Simulation summary

When a magnesium substitutional neighboring a silicon substitutional in diamond (carbon) (charge -1, spin 1/2, about Cs symmetry, nucleus: C with 4 C at 1.55 to 1.58 Å, 2.56 Å from the atom with the most spin, mean of 2 alike) is calculated with r2SCAN on HSE06 geometries, the N↑ − N↓ in the atom's Voronoi cell is 0.013 electrons.
When (Ge, Ti)-codoped t-ZrO2 (P42/nmc) with dopants on 6.25% and 6.25% of cation sites, respectively (zero pressure, one Zr28Ge2Ti2O64 SQS) is calculated with LDA (remark: not checked against measurements), the shortest edge length of the pseudo-cubic unit cell is 5.000 Å, the intermediate pseudocubic lattice constant is 5.022 Å and the longest pseudocubic lattice parameter is 5.105 Å.
When an O atom (bonded to 1 Ga and 2 Zn at 1.81 to 1.91 Å) in amorphous In-Ga-Zn oxide (In:Ga:Zn = 3:1:1) (defect-free, quenched sample 6) is calculated with r2SCAN with semicore states (remark: such values missed their lab check; a learned potential made the glass), the ¹⁷O NMR quadrupolar coupling parameter C_Q is 5.18 MHz.
We ran HSE06+D3(BJ)//r2SCAN+rVV10 on a 2-atom Mg cluster on monolayer h-BN (lowest form found, unreacted with the surface) (remark: the same calculation in r2SCAN+rVV10 missed its lab check) and found that its E_b = [n E_adatom/slab − E_cluster/slab − (n − 1) E_slab]/n is 0.09 eV, its detachment energy of one atom to an isolated adatom is 0.17 eV and its per-atom atomisation energy of the adsorbed cluster into gas-phase atoms, leaving the clean slab is 0.35 eV.
When an ordered monolayer of the thiol C7H8S (R-SH → RS* + ½ H2, R = benzyl) on bare (111)-oriented aluminum surface (grafting density 4.84 molecules/nm², 2 per simulation cell) is calculated with optB88-vdW on rev-vdW-DF2 geometries (remark: not checked against measurements; a thicker slab binds a little more weakly), the per-molecule reaction energy ΔE_r (from the uncoated surface and gaseous reactant, ΔE_r < 0 favorable) is -1.73 eV.
We ran RPBE//rev-vdW-DF2 on N$_2$H$_4$(ads) → NH$_2$NH(ads) + H(ads) on Mo(321) at an I precoverage of 6.3 nm⁻² (A = 1.11 nm²) (remark: not checked against measurements) and found that its energy of reaction with all species adsorbed separately is -0.55 eV.
We ran ωB97M-V/SMD//B3LYP-D4 on the third intermediate in the cleavage of the Si-Ge linkage of the SiH2(GeH3)-GeH3 SiGe cluster by F⁻ in aqueous solution (4 further explicit waters, etchant at 1 mol/L, associative path; at this point: with the bond broken and a new group on the center) and found that its IAO partial charge of the central Si is 0.94 e and its IAO charge q(Ge) of the leaving atom is -0.41 e.
We ran harmonic transition-state theory on r2SCAN+rVV10//rev-vdW-DF2 on the reaction Rh(C2H4)2(Cp)* → Rh(C2H4)(Cp)* + C2H4* on Rh(211) precovered with 7.9 NH per nm² (1.78 nm² of surface per periodic cell) (remark: the same calculation in rev-vdW-DF2 missed its lab check on clean surfaces' barriers; the layer rearranges into a higher form than its reference, and a lower one may exist; any barrier to entering the layer is left out; the slab's lower magnetic state isn't used; may be too fast, as any rise to the separated fragments isn't counted) and found that its log10 of the reactive sticking probability at 300 °C, assuming no blocking by the layer is -2.8.